Calculated properties

According to RPBE//rev-vdW-DF2, SiI2 on the Si-terminated (110) surface of Mo3Si precovered with 14.8 N/nm² (cell cross-section 1.35 nm^2) (remark: the same calculation in rev-vdW-DF2 missed its lab check on clean surfaces; the surface itself rearranges; the layer rearranges into a lower form than its reference; the layer has a lower arrangement that the search missed; may include a further rebuilding of the surface) has a ΔE_ads (negative for stable adsorption) of 0.57 eV.
At the RPBE-D3//r²SCAN+rVV10 level, hexafluoroacetylacetone (enol) adsorbed on bare GaN(10-10) (coverage 1.01 per nm², intact) (remark: not checked against measurements; at best metastable, as a reacted form is lower in r2SCAN+rVV10) shows a binding energy to the surface (negative if bound) of -1.99 eV.
According to r²SCAN+rVV10, RuCp2 adsorbed on bare β-Si3N4(10-10) (coverage 0.76 per nm², intact) (remark: not checked against measurements) has a binding energy to the surface (negative if bound) of -1.94 eV.
At the optB88-vdW//rev-vdW-DF2 level, Mo(acac)3 adsorbed on Mo(110) precovered with 8.0 CO per nm² (1.75 nm² cell, acac: acetylacetonate) (remark: the same calculation in rev-vdW-DF2 missed its lab check on clean surfaces) shows a ΔE_ads (negative for stable adsorption) of -3.37 eV and a ΔE_ads relative to the clean surface (positive = weaker adsorption) of 3.13 eV.